First-principles data

With PBE, we obtain for Sc/(AlN)_14/GaN (ε = +0.5%, In in channel layer 3) (remark: planes in order from the GaN) a sheet carrier density of 44.9 10¹²/cm², an average Φ$_{B}$ of 1.23 eV, a minimum buckling height of the nitride planes of 0.56 angstrom, a depth of the electron gas of 5.61 angstrom and an energy spacing of the quantised sub-bands of 0.965 eV. With GGA-PBEsol, we obtain for Hf/(AlN)_14/GaN (ε = −2.1%, In in channel layer 2) (remark: planes in order from the GaN) a sheet carrier density of 37.9 10¹²/cm², an average Φ$_{B}$ of 1.64 eV, a minimum buckling height of the nitride planes of 0.59 angstrom, a depth of the electron gas of 3.53 angstrom and an energy spacing of the quantised sub-bands of 1.08 eV. With PBE, we obtain for MoN on nitride planes Al·Al·Al·Al·Al·Al·Al·Ga·Ga·Ga on GaN at −2.4% strain, In in channel plane 4 (remark: planes in order from the GaN) a sheet carrier density of 20.0 10¹²/cm², an average Φ$_{B}$ of 1.62 eV, a minimum buckling height of the nitride planes of 0.61 angstrom, a depth of the electron gas of 8.19 angstrom and an energy spacing of the quantised sub-bands of 1.19 eV. Calculations on NbN on nitride planes Al·Al·Al·Al·Al·Al·Al·In·Al·Al·Al·Al on GaN at −0.3% strain with PBE (remark: planes in order from the GaN) yield a sheet carrier density of 10.4 10¹²/cm², a minimum buckling height of the nitride planes of 0.58 angstrom, a depth of the electron gas of 13.9 angstrom and an energy spacing of the quantised sub-bands of 0.329 eV. With PBE, we obtain for the Ti-capped nitride stack on GaN (cation planes 3 × Al, Ga, 2 × Al, Ga, Al) strained by −1.9% with channel plane no. 2 containing In (remark: planes in order from the GaN) a sheet carrier density of 14.0 10¹²/cm², an average Φ$_{B}$ of 1.38 eV, a depth of the electron gas of 3.80 angstrom and an energy spacing of the quantised sub-bands of 0.988 eV. Calculations on TiN/7 ML AlN/GaN at −2.4% strain with In in channel plane 3 with PBE (remark: planes in order from the GaN) yield a sheet carrier density of 15.1 10¹²/cm², an average Φ$_{B}$ of 1.95 eV, a minimum buckling height of the nitride planes of 0.61 angstrom, a depth of the electron gas of 6.00 angstrom and an energy spacing of the quantised sub-bands of 1.15 eV. With LDA, we obtain for the NbC/(AlN)_13/GaN stack with ε = −2.2% and In at channel plane 2 (remark: planes in order from the GaN) a sheet carrier density of 23.6 10¹²/cm², an average Φ$_{B}$ of 2.27 eV, a minimum buckling height of the nitride planes of 0.58 angstrom, a depth of the electron gas of 3.46 angstrom and an energy spacing of the quantised sub-bands of 1.08 eV. With LDA, we obtain for Zr on nitride planes Al·Al·Al·Al·Al·Al·Al·Al·Al·Al·Al·Ga·Ga·Ga on GaN at +0.5% strain (remark: planes in order from the GaN) a sheet carrier density of 37.4 10¹²/cm², an average Φ$_{B}$ of 1.33 eV, a minimum buckling height of the nitride planes of 0.53 angstrom, a depth of the electron gas of 10.4 angstrom and an energy spacing of the quantised sub-bands of 0.310 eV. Calculations on the TiC/(AlN)_14/GaN stack (ε = −2%, In in channel plane 3) with GGA-PBEsol (remark: planes in order from the GaN) yield a sheet carrier density of 19.9 10¹²/cm², an average Φ$_{B}$ of 2.31 eV, a minimum buckling height of the nitride planes of 0.59 angstrom, a depth of the electron gas of 5.74 angstrom and an energy spacing of the quantised sub-bands of 1.14 eV. Calculations on HfN on GaN with an interlayer of ten aluminum nitride planes followed by two gallium nitride planes (strain −2%, indium in plane no. 2 of the channel) with PBE (remark: planes in order from the GaN) yield a sheet carrier density of 34.4 10¹²/cm², a minimum buckling height of the nitride planes of 0.60 angstrom, a depth of the electron gas of 3.72 angstrom and an energy spacing of the quantised sub-bands of 1.05 eV. Calculations on the TaC/(AlN)_10/GaN heterostructure (ε = +0%, In position: channel plane 2) with PBE (remark: planes in order from the GaN) yield a sheet carrier density of 15.9 10¹²/cm², an average Φ$_{B}$ of 2.01 eV, a minimum buckling height of the nitride planes of 0.58 angstrom, a depth of the electron gas of 3.86 angstrom and an energy spacing of the quantised sub-bands of 0.799 eV.